First-principles data

a-SiO₂ with a surface OH coverage of 4.1 per nm², MoCl5 adsorbed on a full inhibitor layer of (dimethylamino)dimethyl(3,3,3-trifluoropropyl)silane (bound by SiMe2(C2H4CF3)(NMe2) + H* → SiC5H10F3* + C2H7N; 2.1 per nm²), 1.45 nm² cell / r2SCAN+rVV10 (remark: one patch of a glass that a learned potential made; the slab has a lower form) / shortest distance from the molecule's Cl to an inhibitor's H 2.80 Å / height of the precursor's Mo above the undisturbed layer's top heavy atom -0.9 Å / net Bader charge of the adsorbed molecule 0.03 e
bare Ru(0001), reaction Cu(hfac)2 → C10HCuF12O4* + H* (by C-H scission; Cu(hfac)2 = bis(hexafluoroacetylacetonato)copper) at a full inhibitor layer of (dimethylamino)trimethylsilane (bound by SiMe3(NMe2) → SiC5H14N* + ½ H2; 1.9 per nm²), 1.57 nm² cell, gas at 10 Pa / transition-state theory on optB88-vdW//r2SCAN+rVV10 (remark: not checked against measurements; an unconfirmed saddle; the inhibitors move aside, over an unknown barrier; with estimated vibrations) / log10 of the reverse rate constant in s⁻¹ (250 °C) 7.2 / log10 of the reaction probability per collision (250 °C) -1.1
bare W(110) surface, H2 adsorbed on a full inhibitor layer of ethanethiol (bound by EtSH → C2H5S* + ½ H2; 6.1 per nm²), 1.48 nm² cell, gas at 10 Pa / transition-state theory on r2SCAN+rVV10 (remark: this method missed its lab check on layers' densities and losses) / log10 of the equilibrium fractional coverage by the intact molecule, ignoring reactions (250 °C) -6.3
bare Cu(111) surface, HfCl4 adsorbed on a full inhibitor layer of 1,3-diisopropylimidazol-2-ylidene (bound by IiPr → IiPr*; 1.3 per nm²), 1.48 nm² cell / optB88-vdW//r2SCAN+rVV10 (remark: not checked against measurements; it binds more strongly between the inhibitors) / molecular adsorption energy (negative if bound) -0.68 eV
a-HfO₂ with a surface OH coverage of 6.7 per nm², reaction [C2H4S2]H* + HfCl4 → [C2H4S2]HfCl3* + HCl at a full inhibitor layer of 1,2-ethanedithiol (bound by ethanedithiol + OH* → C2H5S2* + H2O; 3.3 per nm²), less one molecule per cell,, 1.19 nm² cell / r2SCAN+rVV10 (remark: not checked against measurements; one patch of a glass that a learned potential made) / transition-state energy (relative to the separated reactants) -0.14 eV / activation barrier (from the adsorbed state) 1.15 eV / reaction energy (from the separated reactants to the adsorbed products) -0.67 eV / reaction energy (from the separated reactants to the separated products) -0.07 eV
bare TiN(100) surface, reaction MoCl5 → MoCl4* + Cl* at a full inhibitor layer of iodoethane (bound by EtI → C2H5* + I*; 1.7 per nm²), 1.78 nm² cell, gas at 10 Pa / transition-state theory on r2SCAN+rVV10 (remark: not checked against measurements; its electronic state is in doubt; the inhibitors move aside, over an unknown barrier; the product can fall back, so it assumes a further step that takes 1 s; with estimated vibrations) / log10 of the net rate per site in s⁻¹, ignoring competing reactions (250 °C) -1.5 / log10 of the net rate per site in s⁻¹, ignoring competing reactions (400 °C) -1.1 / log10 of the net rate per site in s⁻¹, ignoring competing reactions (550 °C) -0.8
amorphous Si₃N₄ surface with 4.3 NH₂ nm⁻² and 4.3 NH nm⁻², reaction CCTBA → Co2(CO)5(C6H10)* + CO (CCTBA = dicobalt hexacarbonyl tert-butylacetylene), 1.16 nm² cell / rev-vdW-DF2//r2SCAN+rVV10 (remark: not checked against measurements; its edge-sharing tetrahedra may be unusually reactive; one patch of a glass that a learned potential made; the reference surface relaxed to a lower form; the slab has a lower form) / reaction energy (from the separated reactants to the adsorbed products) -0.04 eV / reaction energy (from the separated reactants to the separated products) 0.17 eV / desorption energy of the gaseous product 0.22 eV
amorphous Al₂O₃ with 7.2 × 10¹⁴ F atoms/cm², reaction F* + Hf(MeCp)2Me(OMe) → Me* + Hf(MeCp)2F(OMe) (Hf(MeCp)2Me(OMe) = methoxo(methyl)bis(methylcyclopentadienyl)hafnium), 2.22 nm² cell / r2SCAN+rVV10 (remark: an unconfirmed saddle; one patch of a glass that a learned potential made; the slab has a lower form) / Hf-F distance at the transition state (a bond that the reaction forms) 2.70 Å / C-Al distance at the transition state (a bond that the reaction forms) 2.00 Å / Hf-C distance at the transition state (a bond that the reaction breaks) 2.72 Å / lower bound on the transition state's imaginary frequency 34 cm-1
a-MoO₃ surface (4.1 OH nm⁻²) representing the native oxide of molybdenum, reaction O-H* + Ru(tmm)(CO)3 → O-Ru(CO)3(tmm·H)* (Ru(tmm)(CO)3 = tricarbonyl(trimethylenemethane)ruthenium) at a full inhibitor layer of butylphosphonic acid (bound by BuPO3H2 + OH* → PC4H10O3* + H2O; 3.4 per nm²), less one molecule per cell,, 1.46 nm² cell / rev-vdW-DF2//r2SCAN+rVV10 (remark: not checked against measurements; one patch of a glass that a learned potential made; the reference layer relaxed to a lower form) / reaction energy (from the separated reactants to the adsorbed products) 1.10 eV
silicon (100) surface, 2×1 dimer reconstruction, with one hydrogen atom on each dimer atom, reaction Si-H* + Mo(NtBu)2(NMe2)2 → Si-NMe2* + MoH(NtBu)2(NMe2) (Mo(NtBu)2(NMe2)2 = bis(tert-butylimido)bis(dimethylamido)molybdenum), 2.36 nm² cell, gas at 10 Pa / transition-state theory on HSE06-D3(BJ)//r2SCAN+rVV10 (remark: r2SCAN+rVV10 missed its lab check on sticking probabilities; a lower path may exist; with estimated vibrations) / log10 of the net rate per site in s⁻¹, ignoring competing reactions (150 °C) -3.9 / log10 of the net rate per site in s⁻¹, ignoring competing reactions (250 °C) -3.6 / log10 of the net rate per site in s⁻¹, ignoring competing reactions (350 °C) -3.4 / log10 of the net rate per site in s⁻¹, ignoring competing reactions (450 °C) -3.2
amorphous WO3 with 4.1 OH per nm² (a model of tungsten's native oxide) versus amorphous SiO2 with 4.1 OH per nm², initial uptake of bis(ethylbenzene)molybdenum with no inhibitor, precursor at 10 Pa / transition-state theory on optB88-vdW//r2SCAN+rVV10 (no better than guessing on published processes) (remark: r2SCAN+rVV10 missed its lab check on sticking probabilities; first steps on ideal surfaces, not a film's selectivity; one patch of a glass that a learned potential made; the limits are for a further step that takes 1 s or no time; the slab has a lower form; this approach missed its lab check on selectivity; uptake on SiO2 is rough; uptake on oxidised W is rough) / lower limit of log10 of the uptake rate on oxidised W over that on SiO2 (150 °C) 0.0 / lower limit of log10 of the uptake rate on oxidised W over that on SiO2 (250 °C) 1.9 / lower limit of log10 of the uptake rate on oxidised W over that on SiO2 (350 °C) 1.9 / upper limit of log10 of the uptake rate on oxidised W over that on SiO2 (150 °C) 3.2 / upper limit of log10 of the uptake rate on oxidised W over that on SiO2 (250 °C) 6.2 / upper limit of log10 of the uptake rate on oxidised W over that on SiO2 (350 °C) 7.7
bare Mo(110) surface, MoO2Cl2 adsorbed on a full inhibitor layer of octylphosphonic acid (bound by OctPO3H2 → PC8H18O3* + ½ H2; 5.9 per nm²), 1.54 nm² cell / r2SCAN+rVV10 (remark: not checked against measurements) / molecular adsorption energy (negative if bound) -0.60 eV